Calculated properties

Task: estimate the r2SCAN+rVV10 result for Al3AsO6 [R-3].
Answer: lowest optical phonon frequency ω_opt(Γ) 102 1/cm and highest Γ-point phonon frequency including LO–TO splitting 872 1/cm

Q: What does r2SCAN+rVV10 give for CsCuCl2 [I4/mcm]?
A: The lowest optical phonon frequency ω_opt(Γ) is 27 1/cm and the ω_max(Γ) without LO-TO splitting is 403 1/cm.

Task: estimate the r²SCAN result for KCo2S2 [I4/mmm].
Answer: lowest optical phonon frequency ω_opt(Γ) 103 1/cm and ω_max(Γ) without LO-TO splitting 324 1/cm

Task: estimate the r2SCAN+rVV10 result for Tl2Ag2SiS4 [C2/c].
Answer: lowest optical phonon frequency ω_opt(Γ) 23 1/cm and ω_max(Γ) without LO-TO splitting 516 1/cm

Task: estimate the r2SCAN+rVV10 result for Ba2CuO2Cl [R3m].
Answer: lowest optical phonon frequency ω_opt(Γ) 37 1/cm and highest Γ-point phonon frequency including LO–TO splitting 696 1/cm

Q: What does r2SCAN+rVV10 give for CsAg3TiS4 [P-43m]?
A: The lowest optical phonon frequency ω_opt(Γ) is 39 1/cm and the highest Γ-point phonon frequency including LO–TO splitting is 451 1/cm.

Task: estimate the r2SCAN+D4 result for 1T'''-molybdenum(IV) sulfide.
Answer: lowest optical phonon frequency ω_opt(Γ) -3 1/cm and highest Γ-point phonon frequency including LO–TO splitting 476 1/cm

Task: estimate the r²SCAN result for Ti6Mn7H2 [C2].
Answer: lowest optical phonon frequency ω_opt(Γ) 92 1/cm and ω_max(Γ) without LO-TO splitting 1443 1/cm

Q: What does r2SCAN+U give for rhombohedral iron trifluoride?
A: The lowest optical phonon frequency ω_opt(Γ) is 110 1/cm and the ω_max(Γ) without LO-TO splitting is 634 1/cm.

Task: estimate the r2SCAN+rVV10 result for (C2H8N)2(Br2)Br2 [C2/m].
Answer: lowest optical phonon frequency ω_opt(Γ) 44 1/cm and highest Γ-point phonon frequency including LO–TO splitting 3179 1/cm

Task: estimate the r2SCAN+D4 result for (C2HN3Cl2)(Cl2) [P-1].
Answer: lowest optical phonon frequency ω_opt(Γ) 33 1/cm and ω_max(Γ) without LO-TO splitting 3503 1/cm

Task: estimate the lattice dynamics at Γ (perturbation theory in HSE06, with r2SCAN's k-mesh correction) result for La2LuCl9 [P63].
Answer: lowest optical phonon frequency ω_opt(Γ) 30 1/cm and ω_max(Γ) without LO-TO splitting 300 1/cm

Task: estimate the r2SCAN+rVV10 result for KNaAl2S4 [P21].
Answer: lowest optical phonon frequency ω_opt(Γ) 42 1/cm and ω_max(Γ) without LO-TO splitting 479 1/cm

Task: estimate the r2SCAN+rVV10 result for Th(SeO3)2 [C2/c].
Answer: lowest optical phonon frequency ω_opt(Γ) 60 1/cm and highest Γ-point phonon frequency including LO–TO splitting 905 1/cm

Task: estimate the r²SCAN result for NaLi2Be2H7 [I4/mmm].
Answer: lowest optical phonon frequency ω_opt(Γ) -694 1/cm and ω_max(Γ) without LO-TO splitting 1689 1/cm

Task: estimate the r2SCAN+U+rVV10 result for CaMnCl4 [I41/a].
Answer: lowest optical phonon frequency ω_opt(Γ) 56 1/cm and ω_max(Γ) without LO-TO splitting 302 1/cm

Q: What does r2SCAN+rVV10 give for K35F39 [P2/m]?
A: The lowest optical phonon frequency ω_opt(Γ) is 19 1/cm and the highest Γ-point phonon frequency including LO–TO splitting is 576 1/cm.

Task: estimate the r2SCAN+rVV10 result for TaI3Br2 [P63/mmc].
Answer: lowest optical phonon frequency ω_opt(Γ) -17 1/cm and highest Γ-point phonon frequency including LO–TO splitting 261 1/cm

Q: What does r2SCAN+rVV10 give for LiSrVO4 (lithium strontium vanadate) [Cc]?
A: The lowest optical phonon frequency ω_opt(Γ) is 95 1/cm and the highest Γ-point phonon frequency including LO–TO splitting is 924 1/cm.

Q: What does r2SCAN+rVV10 give for CsSn2I5 [Cmmm]?
A: The lowest optical phonon frequency ω_opt(Γ) is -39 1/cm and the highest Γ-point phonon frequency including LO–TO splitting is 143 1/cm.

Q: What does r2SCAN+U+rVV10 give for SrCrHO2 [P4/mmm]?
A: The lowest optical phonon frequency ω_opt(Γ) is 170 1/cm and the ω_max(Γ) without LO-TO splitting is 1414 1/cm.